Compound  Space group  System  Method  Remark  Result
Fe2 Hf1 O6 Sr1  R3, rhombohedral  +3% isotropic strain within the (0001) plane  optB88-vdW  -  hole mass (harmonic mean over directions) 3.285 m_e; largest spin moment on one atom 3.763 μB
Ba2 O6 Pb1 Zr1  P4/mmm, tetragonal  -1% uniaxial strain parallel to [001]  PBEsol  doubtful  hole mass (harmonic mean over directions) 0.599 m_e
Sb2O5  P21/c  +1.6% biaxial strain in the (100) plane  PBEsol  doubtful: this method may have relaxed the cell to another structure than the given one  hole mass (harmonic mean over directions) 0.839 m_e
ordered InP0.8Sb0.2  I-4, tetragonal  -  PBEsol  -  hole mass (harmonic mean over directions) 0.069 m_e